Computed values

## rhombohedral Bi2Te3 [R-3m], Si on Te's site, on the 6c site with 3 Bi + 2 Te neighbours at a mean 3.36 Å
DD-RSH-CAM results
r_min(Si–Te), charge state q = +4: 2.63 Å
off-center displacement of Si (charge state +4): 2.23 Å
r_min(Si–Te), charge state q = 0: 2.64 Å
off-center displacement of Si (charge state 0): 0.26 Å